First-principles data

| crystal | symmetry | case | theory | remark | result |
|---|---|---|---|---|---|
| ceria (CeO2) | - | Be atom occupying a Ce lattice site (Be_Ce) | DD-RSH-CAM | - | shortest Be–O separation, defect charge +4 1.56 Å; displacement of Be from the lattice site in charge state +4 1.09 Å; shortest Be–O separation, defect charge +3 1.60 Å; displacement of Be from the lattice site in charge state +3 1.06 Å; shortest Be–O separation, defect charge +2 1.63 Å; displacement of Be from the lattice site in charge state +2 0.98 Å |
| rhombohedral BaTiO3 | R3m | Be on Ti's site | DD-RSH-CAM | this charge state isn't settled | shortest Be–O separation, defect charge +2 1.63 Å; displacement of Be from the lattice site in charge state +2 0.72 Å; shortest Be–O separation, defect charge +1 1.64 Å; displacement of Be from the lattice site in charge state +1 0.71 Å; shortest Be–O separation, defect charge -2 1.59 Å; displacement of Be from the lattice site in charge state -2 0.84 Å |